Computed values

crystal & space group & case & theory & theoretical largest gap near E_F [eV] & theoretical energy gap between occupied and unoccupied states [eV] \\
\hline
GeSi4C5 & C2 & Sn substituting for Ge, 1 in 4 & LDA & 0.761 & 0.761 \\